PET-OMat-S (machine-learned potential) predicts that BaAlIn2Ge (Imm2) has a formation energy of -0.28 eV/atom.
PBEsol gives Sr2ZnAsBi (P21/m) (remark: without LO-TO splitting) a highest zone-center phonon frequency of 263 cm-1.